Computed values

Formula  Space group  experiment  Method  Result
N<sub>5</sub>Np<sub>2</sub>Sr<sub>2</sub>  Ima2  -  r²SCAN  theoretical least direct gap 1.09 eV; theoretical band gap with spin-orbit coupling 0.68 eV
WO3  P63cm  WO3 (P21/c): smallest direct gap 3.5 eV (direct optical gap, photoelectrochemical); WO3 (monoclinic, P21/c): band gap 2.8 eV  GW (G₀W₀@r²SCAN)  theoretical least direct gap 3.61 eV; quasiparticle weight at valence top 0.73; quasiparticle weight at conduction bottom 0.79; theoretical band gap with spin-orbit coupling 3.45 eV; theoretical least direct gap with spin-orbit coupling 3.47 eV
BiBr<sub>6</sub>Cs<sub>2</sub>Li  Fm-3m  -  HSE  theoretical least direct gap 4.12 eV; theoretical band gap with spin-orbit coupling 2.74 eV; theoretical least direct gap with spin-orbit coupling 3.14 eV
O<sub>8</sub>Pd<sub>4</sub>Sr  R-3m  -  HSE  theoretical least direct gap 1.52 eV
F<sub>6</sub>Sn<sub>2</sub>Zn  C2/m  -  HSE  theoretical least direct gap 4.68 eV; theoretical band gap with spin-orbit coupling 4.56 eV; theoretical least direct gap with spin-orbit coupling 4.66 eV
C14H10ClN3O4  P-1  -  r²SCAN+rVV10  theoretical least direct gap 1.54 eV
GaMo<sub>4</sub>Te<sub>8</sub>  F-43m  -  HSE  theoretical least direct gap 0.77 eV
F<sub>12</sub>RbTl<sub>2</sub>V<sub>3</sub>  R-3m  -  r²SCAN+U  theoretical least direct gap 1.34 eV; theoretical band gap with spin-orbit coupling 1.34 eV